DFT-r2SCAN predicts that AuBa2Zn3 (Cm) has a theoretical density of 7.13 g/cm3, a signed distance to the hull of all other phases (positive above) of 63 meV atom⁻¹, a crystal binding energy relative to isolated atoms of 2.34 eV atom⁻¹ and a N(EF) of 0.76 per eV per atom. DFT-r2SCAN gives Sn3Te4 (C2/m) an enthalpy of formation of -0.23 eV atom⁻¹. r2SCAN+rVV10, against HSE06's band edges predicts that Cr on Bi's site in orthorhombic Bi2Se3 (Pnma) has a donor CTL below the CB minimum of 1.07 eV, an acceptor ionization energy ΔEA from the valence band edge of 1.07 eV, a deepest defect energy level (above the VBM or below the CBM, whichever is closer) of 0.46 eV, a peak emission energy Eem of the defect of 0.04 eV and a classical barrier for nonradiative carrier capture of 0.00 eV. r2SCAN+rVV10 predicts that AlTh2 (I4/mcm) has a shear elastic modulus of 29 GPa and an E of 76 GPa. DFT-r2SCAN gives the Ag2CaGa (111) surface (Pnma) a vacuum work function of 3.58 eV. DFT-r2SCAN gives F at an interstitial site in MoNZr (P4/nmm) (remark: with one N atom pushed out of its site, with the framework broken) a binding energy of a single interstitial F atom of 1.37 eV. DFT-HSE06 predicts that CuTi8O10(O2)(SO4)7 (P1) has a calculated band gap of 1.84 eV. DFT-HSE06 predicts that HgSnTe4Tl2 (I-42m) has a calculated band gap of 0.47 eV. r2SCAN with independent particles and G0W0's gap, where absorption reaches 1 per μm gives Ba2In2O5 (Ima2) (gap: G0W0, wavelength: 589, thickness: 500) (remark: 0.80 eV above the gap) an optical absorption edge taken at α = 1 μm⁻¹ of 3.37 eV. DFT-r2SCAN predicts that As15NiZr16 (Im-3m) has a calculated band gap of 0.00 eV. DFT-r2SCAN predicts that AuIn3 (P42/n) has a magnetic moment of 0.00 μB per atom. HSEsol gives Hf3O8Sn (P2) a calculated Eg^dir of 5.71 eV, a theoretical density of 9.10 g/cm3 and a signed distance to the hull of all other phases (positive above) of 44 meV atom⁻¹. DFT-r2SCAN predicts that Cu2GaInS4 (I-42m) has a shear elastic modulus of 32 GPa and an E of 86 GPa. r2SCAN+rVV10 gives GeInS3 (P-31m) an enthalpy of formation of -0.57 eV atom⁻¹. DFT-HSE06 gives InNb3O9 (P21) a calculated Eg^dir of 4.39 eV and a bandgap calculated with spin–orbit coupling (SOC) of 4.25 eV. DFT (LDA) gives B2GeMo5 (I4/mcm) a magnetic moment of 0.00 μB per atom. r2SCAN+rVV10 predicts that ordered Ta0.5Nb0.5S2 (Pm) has an enthalpy of formation of -1.23 eV atom⁻¹. DFT-r2SCAN predicts that the Ge4In2Ir4Sr (101) surface (I-42m) has a specific surface energy of 1.52 J m⁻². DFT-r2SCAN predicts that Na2PdO2 (Immm) has a volume per atom of 13.4 Å³/atom. DFT-r2SCAN gives the cubic antiperovskite NNi3Zn (111) surface (non-spin-polarized) a vacuum work function of 5.27 eV. DFT-r2SCAN predicts that ThCr2Si2-type LaCo2Si2 (I4/mmm) (elements: metals) has a ΔE for the lowest-energy site swap of two unlike atoms of 2.46 eV. DFT-r2SCAN gives AlGeO3 (P-31m) an enthalpy of formation of -2.46 eV atom⁻¹. a learned potential, on slabs that it relaxed and DFT didn't predicts that Al8CeCu4 (I4/mmm) (face: (0 0 1)) has an average surface energy of the equilibrium crystal shape from slabs relaxed with a machine-learned potential rather than DFT of 1.37 J m⁻², a Wulff area fraction of the main facet family from slabs relaxed with a machine-learning potential but not with DFT of 29 %, an equilibrium crystal shape (ECS) flatness (slabs relaxed by ML potential, not DFT) of 1, an elongation of the equilibrium crystal shape from slabs relaxed with a machine-learned potential rather than DFT of 1.03, a Wulff shape sphericity (MLIP-relaxed slabs, no DFT relaxation) of 0.96 and a {001} contribution to the surface area of the equilibrium crystal shape (ECS), from slabs optimized with an ML potential rather than DFT of 1.4 %. DFT-r2SCAN gives Se4SnZr (Imm2) an enthalpy of formation of -0.95 eV atom⁻¹.